Li3Cd (Fm-3m), (110) surface plane, 7.0 Å thick film; DFT-PBEsol; E_surf: 0.68 J m-2